DFT results

1. monoclinic Sn4GeTe5 (space group C2/m), point defect Sn_Te^{0} (site 3 of 3), 30-atom cell: N12 computed gap between filled and empty levels 0.000 eV
2. orthorhombic Zr3TiO8 (space group Cmmm), (100) facet, 10.1 Å film: rigid-ion Morse (force field) surface energy 2.02 J/m²
3. tetragonal Au8Sn (space group I4/mmm), (100) facet, 8.8 Å film: TASK work function 4.68 eV
4. tetragonal SrHF (space group P4/nmm), (101) facet, 13.3 Å film: HSE06 hybrid DFT surface energy 0.33 J/m²